| Crystal | Space group | Case | Theory | Remark | Energy of N2's fragments side by side by a learned potential, which relaxed the structures [eV] |
|---|---|---|---|---|---|
| FeCo3Al2 | P4/mmm | (110) surface | PET-MAD, on structures that it relaxed and DFT didn't | on (110), next to Al, Co and Fe | -1.59 |